We ran r²SCAN on rock-salt AlP [Fm-3m] (remark: doubtful) and found that its DOS within ~0.4 eV of E_F is 0.253 states/eV per atom.
When CuPb2As3 [Cc] (+3% biaxial strain in the (010) plane, other dimensions held) is calculated with r2SCAN+SOC, the DOS within ~0.4 eV of E_F is 0.257 states/eV per atom.
When V2HfWS8 [Pmm2] (with the lattice vectors of V2TiWS8) is calculated with DFT-LDA, the DOS within ~0.4 eV of E_F is 0.546 states/eV per atom, the spin polarization ratio near the Fermi energy is 5.57 % and the largest atomic spin magnetic moment is 0.520 Bohr magnetons.
When Nb2V3Cr [Cmmm] is calculated with GGA-PBEsol, the DOS within ~0.4 eV of E_F is 1.392 states/eV per atom, the G_Hill is 35.37 GPa, the E_VRH is 100.1 GPa, the frequency of the highest optical mode at Γ in the computed cell is 276.8 1/cm, the formation energy referenced to the Cmmm phases of V5Cr and Nb5Cr is 45.66 meV/atom and the isotropic Poisson ratio (VRH) is 0.415.